Computed values

Q: What does r2SCAN+rVV10 give for α-PbO2-type TiO2 co-doped with 1 Be on Ti sites and 2 F on O sites in 16 formula units (lowest in energy of the arrangements tried, cell shape and volume relaxed) (remark: this method missed its lab check; the rutile cell is partly reconstructed; the rutile cell can't hold a distortion that may lower it; the α-PbO2-type cell is partly reconstructed; these methods wrongly put other TiO2 phases below rutile; the α-PbO2-type cell's phonons weren't tested)?
A: The energy relative to the rutile phase is -10.8 meV per formula unit.

Q: What does LDA give for anatase TiO2 with 1 Zr for Ti in 16 formula units (stress-free) (remark: the same calculation in r2SCAN+rVV10 missed its lab check; these methods wrongly put other TiO2 phases below rutile)?
A: The energy relative to the rutile phase is -34.6 meV per formula unit.

Task: estimate the LDA result for α-PbO2-type TiO2 co-doped with 2 Ta on Ti sites and 2 N on O sites in 8 formula units (lowest in energy of the arrangements tried, cell shape and volume relaxed) (remark: the same calculation in r2SCAN+rVV10 missed its lab check; these methods wrongly put other TiO2 phases below rutile; the α-PbO2-type cell's phonons weren't tested).
Answer: energy relative to the rutile phase -35.8 meV per formula unit

Task: estimate the r2SCAN+rVV10 result for anatase (TiO2)_8 containing 5 substitutional Zr at Ti positions (single quasirandom configuration, fully relaxed at zero pressure) (remark: this method missed its lab check; these methods wrongly put other TiO2 phases below rutile).
Answer: energy relative to the rutile phase -1.3 meV per formula unit